Compound	Symmetry	Case	Method	Result
SrH2PbO2BrCl	Cm	uniaxial strain ε = +2% along [100]	PBEsol	computed smallest direct gap 3.242 eV
SnGe12Si3	P3m1	-1.5% (0001) biaxial strain	HISS	computed smallest direct gap 0.717 eV; energy relative to the unstrained cell 6.657 meV/atom; mean in-plane stress, positive in tension -3.292 GPa